Within LDA, a 2D slab of zinc thioindate (ZnIn2S4) (-3% uniaxial strain along a shortest lattice vector) is found to have an elastic strain energy of 5.049 meV atom⁻¹ and a 2D uniaxial stress σ (positive in tension) of -3.039 N/m. neodymium monosulfide (NdS) (Fm-3m, cubic) (-1% biaxial strain in the (001) plane) was studied in PBE, where its net magnetic moment μ equals 1.81 μ_B/atom. Within PBEsol, Hf8O13 (R-3, rhombohedral) is found to have a calculated E_gap of 0.97 eV. indium monoantimonide (InSb) (Pmmn, orthorhombic) (+1% biaxial strain in the (100) plane) was studied in MACE-MPA-0 (machine-learned potential), where its elastic strain energy equals 0.763 meV atom⁻¹ and its mean in-plane stress (negative in compression) equals 0.422 GPa.